Computed values

Rb3KZn2Pb2 in Pm, #6 / WC / calculated direct band gap 0.411 eV
Ba6ZrO8 in Fm-3m, +6.75% shear strain between [110] and [001] / hybrid DFT (HSE06) / calculated direct band gap 3.954 eV / ΔE vs. the undeformed cell 12.27 meV per atom / shearing stress (τ) 2.829 GPa
In3GaPAs3 in Cm, #8, +2% biaxial strain in the (001) plane / HSEsol / calculated direct band gap 0.290 eV
Mg4Mo3WN8 in Imm2, #44, -3% biaxial strain in the (001) plane / MGGAC / calculated direct band gap 1.581 eV